DFT results

Task: estimate the DFT (PBEsol) result for a neutral Al vacancy in HfCrRuAl (F-43m) (32-atom cell) (remark: doubtful: the moment doesn't fit the electron count, so bands are partly filled on this k-mesh).
Answer: M_tot per cell 25.44 μ_B and highest spin moment of any atom 2.964 μ_B

Task: estimate the DFT (PBEsol) result for TbCo2B2 (I4/mmm, tetragonal) (remark: not the ground state).
Answer: net spin moment 1.21 μB/atom

Task: estimate the DFT (PBEsol) result for Co substituting for Si in NiSi (Pmmn) (12.5% Co).
Answer: lattice parameter along the a axis 2.950 Å, lattice constant b 3.154 Å, length of lattice vector c 4.764 Å, avg. dopant–NN distance (6 neighbors) 2.424 Å and ΔV/V (per-atom volumes) -2.088 %

Q: What does HSE06 hybrid DFT give for a neutral Ti vacancy (site 3 of 3) in TaTi5O12 (C2/m) (36-atom cell, from the pure elements) (remark: doubtful: it includes the strain energy of another functional's geometry)?
A: The formation enthalpy is 10.65 eV.

Task: estimate the DFT (PBEsol) result for the (010) surface of BaCu2Ga5 (Immm) (7.1 Å film).
Answer: N(E) within ~0.2 eV of E_F 0.387 states/eV per atom

Q: What does DFT (PBEsol) give for IrPTe (Pmn2_1, orthorhombic) (remark: doubtful: the gap is so narrow that the bands may be inverted)?
A: The directionally averaged hole effective mass (harmonic mean) is 0.267 m_e.

Q: What does MACE-MPA-0 (machine-learned potential) give for the (11-20) surface of CoAg (P3m1) (6.7 Å film)?
A: The E_surf is 1.10 J/m^2.

Task: estimate the r2SCAN meta-GGA result for AlBiO3 (C2/m).
Answer: average volume per atom 12.1 Å^3/atom

Q: What does r2SCAN+rVV10 give for Pb3Sn2SeTe4(001) surface (I4/mmm, tetragonal) (slab thickness = 15.8 Å)?
A: The electron affinity χ is 3.55 eV.

Task: estimate the r2SCAN meta-GGA result for a Ni atom occupying a Hg lattice site (Ni_Hg) in cinnabar-type HgO (site fraction 1/12).
Answer: M_tot per cell 2 μ_B and highest spin moment of any atom 1.615 μ_B

Q: What does HSE06 hybrid DFT give for neutral antisite S on the Te sublattice (S_Te) (site 1 of 3) in Cd6STe5 (C222, orthorhombic) (24-atom cell, chemical potentials of the pure elements) (remark: doubtful: it includes the strain energy of another functional's geometry)?
A: The formation enthalpy is -0.07 eV.

Task: estimate the HSE03 result for inverse Heusler Mn2CoSb(110) surface (slab thickness = 6.3 Å).
Answer: net spin moment 2.47 μB/atom

Q: What does DFT (PBEsol) give for Mg3Y3Ir2Au(10-10) surface (P-62m, hexagonal) (slab thickness = 6.4 Å)?
A: The E_surf is 1.35 J/m^2.

Task: estimate the HSE06 hybrid DFT result for rock-salt SrPo.
Answer: polycrystalline shear modulus in the Voigt-Reuss-Hill approximation 19.03 GPa, E_VRH 47.29 GPa, C11 71.47 GPa, C12 10.19 GPa, C44 13.69 GPa and Poisson's ratio from the Hill-averaged bulk and shear moduli 0.243

Q: What does r2SCAN meta-GGA give for Hf4In2BN (P-3m1, trigonal)?
A: The average volume per atom is 17.8 Å^3/atom.

Q: What does PBEsol+DMFT give for a Fe atom occupying a Cu lattice site (Fe_Cu) in YZrCu4Si4 (P4/mmm, tetragonal) (Fe doping level: 25%)?
A: The highest long-lived on-site d-electron moment in the paramagnetic (PM) phase is 0.881 μ_B and the maximum equal-time d-shell moment is 1.814 μ_B.